First-principles data

## Hf$_3$ZrN$_4$ (P4/mmm)
DFT (PBEsol) results
density of states within about 0.4 eV of the Fermi energy: 0.312 states/eV per atom

## TiIrSi$_2$ (P2$_1$/m)
r2SCAN meta-GGA results
density of states within about 0.4 eV of the Fermi energy: 0.499 states/eV per atom

## CaInAl$_2$As (P3m1)
DFT-LDA results
density of states within about 0.4 eV of the Fermi energy: 0.368 states/eV per atom

## Mg4PbP2As2 (P4/mmm), neutral Mg-on-Pb antisite, 36-atom cell
DFT (PBEsol) results
remark: doubtful
density of states within about 0.4 eV of the Fermi energy: 0.495 states/eV per atom

## NbCrAlC (P63mc), Cl substituting for C, 1 in 8
DFT-LDA results
density of states within about 0.4 eV of the Fermi energy: 0.599 states/eV per atom

## W4TaMo3 (Pm)
r2SCAN meta-GGA results
density of states within about 0.4 eV of the Fermi energy: 0.480 states/eV per atom
energy of mixing ΔE$_{mix}$ (reference states: WMo and WTa, both in space group Ama2): -24.83 meV per atom

## AlBP2 (C2/m), S substituting for P (next to 1 Al, 2 B and 1 P), 1 in 24
r2SCAN+rVV10 results
density of states within about 0.4 eV of the Fermi energy: 0.084 states/eV per atom

## Pt$_2$Ni$_6$GeSi$_3$ (Pm)
DFT (PBEsol) results
density of states within about 0.4 eV of the Fermi energy: 0.384 states/eV per atom

## HfZrTiN$_3$ (P3m1), $\mathrm{C_{N}}$ (next to 3 Hf and 3 Zr), on 1 of 12 sublattice sites
PW91 results
density of states within about 0.4 eV of the Fermi energy: 0.346 states/eV per atom

## Ta2NbC3 (P-3m1), Ti substituting for Nb, 1 in 4
DFT-LDA results
density of states within about 0.4 eV of the Fermi energy: 0.334 states/eV per atom

## Ni$_3$Au$_2$Ag$_3$Sn$_4$ (P2/m)
DFT-LDA results
density of states within about 0.4 eV of the Fermi energy: 0.411 states/eV per atom

## Hf$_2$S$_2$SeTe (P3m1), $\mathrm{Va_{Se}}^{×}$, 24-atom supercell
rVV10 results
remark: doubtful
density of states within about 0.4 eV of the Fermi energy: 0.396 states/eV per atom

## YIn$_3$N$_4$ (Pm$\bar{3}$m)
revTPSS results
remark: doubtful: the average over energy may be far from the value at the Fermi level itself, and can even change the other way
density of states within about 0.4 eV of the Fermi energy: 0.192 states/eV per atom

## Hf$_3$TiC$_4$ (C2/m), $\mathrm{Va_{Hf}}^{×}$ (site 1 of 2), 32-atom supercell
DFT (PBE) results
density of states within about 0.4 eV of the Fermi energy: 0.275 states/eV per atom

## β-BaZn$_2$As$_2$, $\mathrm{As_{Zn}}^{×}$, 25-atom supercell
r2SCAN meta-GGA results
density of states within about 0.4 eV of the Fermi energy: 0.158 states/eV per atom

## HfCoNiSi$_2$ (I$\bar{4}$m2), $\mathrm{Ni_{Si}}^{×}$, 25-atom supercell
DFT (PBEsol) results
density of states within about 0.4 eV of the Fermi energy: 0.679 states/eV per atom

## TaRu$_2$Al (P4/mmm), $\mathrm{Ag_{Ru}}$, on 1 of 16 sublattice sites
revPBE results
remark: doubtful: the average over energy may be far from the value at the Fermi level itself, and can even change the other way
density of states within about 0.4 eV of the Fermi energy: 0.318 states/eV per atom

## Pb$_3$SiGe$_2$Sn$_2$ (Fmm2)
PW91 results
density of states within about 0.4 eV of the Fermi energy: 0.146 states/eV per atom

## WSiC$_2$ (R3m), $\mathrm{Ga_{Si}}$, x_Ga = 25%
revPBE results
density of states within about 0.4 eV of the Fermi energy: 0.328 states/eV per atom

## TiMoS$_4$ (P$\bar{6}$m2), $\mathrm{Hf_{Ti}}$, on 1 of 4 sublattice sites
PBE+D3(BJ) results
density of states within about 0.4 eV of the Fermi energy: 0.204 states/eV per atom

## Sn$_2$Si$_3$C$_2$Ge$_3$ (P1), $\mathrm{Va_{Si}}^{×}$ (site 3 of 3), 30-atom supercell
r2SCAN meta-GGA results
density of states within about 0.4 eV of the Fermi energy: 0.104 states/eV per atom

## HfTi$_2$NbN$_4$ (C2/m), $\mathrm{Zr_{Hf}}$, x_Zr = 25%
r2SCAN meta-GGA results
remark: doubtful: a reported test of magnetic order or of stability may not show what is said of it
density of states within about 0.4 eV of the Fermi energy: 0.373 states/eV per atom

## Au$_2$In$_3$Sn (R3m)
PBE+D3 results
density of states within about 0.4 eV of the Fermi energy: 0.351 states/eV per atom

## LaPtInSi$_2$ (Pmm2), $\mathrm{Ge_{Si}}$ (site 3 of 4), x_Ge = 25%
r2SCAN meta-GGA results
density of states within about 0.4 eV of the Fermi energy: 0.326 states/eV per atom

## TiMoS2Se2 (P3m1), I substituting for Se (site 1 of 4), 1 in 12
PBE+D3(BJ) results
remark: doubtful
density of states within about 0.4 eV of the Fermi energy: 0.312 states/eV per atom

## SnCdSeTe (R3m)
rVV10 results
density of states within about 0.4 eV of the Fermi energy: 0.182 states/eV per atom

## ZrSnTe$_4$ (P3m1)
PBE+D3(BJ) results
density of states within about 0.4 eV of the Fermi energy: 0.446 states/eV per atom

## InAl3C3 (P-6m2)
LAK results
density of states within about 0.4 eV of the Fermi energy: 0.178 states/eV per atom

## In6GaSb7 (R3m), neutral In-on-Sb antisite (site 5 of 7), 42-atom cell
r2SCAN meta-GGA results
density of states within about 0.4 eV of the Fermi energy: 0.146 states/eV per atom

## Nb$_2$MoReS$_8$ (Pmm2)
r2SCAN+rVV10 results
remark: doubtful
density of states within about 0.4 eV of the Fermi energy: 0.228 states/eV per atom

## TaWSSe$_3$ (P3m1), $\mathrm{Sb_{W}}$, on 1 of 4 sublattice sites
DFT-LDA results
density of states within about 0.4 eV of the Fermi energy: 0.485 states/eV per atom

## MoNbS$_4$ (P$\bar{6}$m2)
DFT-LDA results
density of states within about 0.4 eV of the Fermi energy: 0.365 states/eV per atom